First-principles data

According to HSE, rhombohedral Mg₂MnWO₆ (space group R3) has a theoretical bandgap energy of 3.2 eV.
According to r²SCAN, tetragonal HfRhPt₂ (space group P4/mmm) has a theoretical bandgap energy of 0.0 eV.
According to HSE, orthorhombic Ba(OH)₂·3H₂O (space group Pnma) has a theoretical bandgap energy of 6.7 eV.
According to HSE, monoclinic C₅H₇NO₅S (space group P2₁/c) has a theoretical bandgap energy of 6.1 eV.
At the HSE level, monoclinic CdAl₂GeO₆ (space group C2/c) shows a theoretical bandgap energy of 4.0 eV.
According to HSE, Mn2Zr3S8 (space group C2/m) has a theoretical bandgap energy of 1.3 eV.
According to r²SCAN, CaLa (space group Pmmn) has a theoretical bandgap energy of 0.0 eV.
According to HSE, monoclinic FeNi₃Ge (space group C2/c) has a theoretical bandgap energy of 0.0 eV.
According to HSE, C15H13ClN4O2 (space group P-1) has a theoretical bandgap energy of 3.4 eV.
At the r²SCAN level, YRh2In (space group Fm-3m) shows a theoretical bandgap energy of 0.0 eV.
According to r²SCAN, orthorhombic Ca₃Rh₂Zn₃ (space group Cmcm) has a theoretical bandgap energy of 0.0 eV.
At the r²SCAN level, monoclinic Sc₂MnFeGe₂C (space group Cm) shows a theoretical bandgap energy of 0.0 eV.
At the HSE level, Sr3InO (space group C2/m) shows a theoretical bandgap energy of 0.0 eV.
At the HSE level, monoclinic cesium metaphosphate (space group P2₁/c) shows a theoretical bandgap energy of 7.1 eV.
At the HSE level, hexagonal GdTmH₂Cl₄ (space group P6̄m2) (remark: 4f levels left out) shows a theoretical bandgap energy of 5.3 eV.
At the HSE level, Tl3Mn2Br3Cl4 (space group Immm) shows a theoretical bandgap energy of 4.2 eV.